DFT results

## decomposition of surface-bound MoOCl4 to surface-bound MoOCl3 and Cl on Mo(110) already carrying 8.0 Cl adatoms per nm², 1.12 nm² cell
rev-vdW-DF2 results
remark: this method missed its lab check on clean surfaces' barriers; the layer rearranges into a higher form than its reference, and a lower one may exist; only an estimate, as no saddle converged; it binds differently on the clean surface; the clean surface's value is doubtful
energy of the transition state less that on the clean surface, both relative to the gas: 4.99 eV

## the reaction COOH* → CO2* + H* on Ru(0001) precovered with 11.8 O per nm², 1.02 nm² cell
rev-vdW-DF2 results
remark: this method missed its lab check on clean surfaces' barriers; it binds differently on the clean surface
energy of the transition state less that on the clean surface, both relative to the gas: 1.28 eV